Calculations on a surface Ta atom (bonded to 5 N, and to I of the adsorbate; 0.6 Å below the adsorbate-free surface's top heavy atom; one of 4 alike) beside reacted SiI4 (split into I2Si (on Ta) and 2 × I (on Ta)) on bare cubic TaN(100), distorted (coverage 0.65 per nm²) with r²SCAN+rVV10 (remark: the thin slab distorts; the surface is metastable, as it has a lower form; other products may be lower) yield a shortest Ta-N bond distance of 2.19 Å, a largest bond length d(Ta–N) of 2.29 Å and a tantalum–iodine bond distance to the adsorbate of 2.86 Å.